Computed values

| Formula | Symmetry | Method | Electronic density of states near the Fermi level (within about 0.2 eV) [states/eV per atom] |
|---|---|---|---|
| Ti3Ir2PtAl3 | P-62m | DFT (LDA) | 0.469 |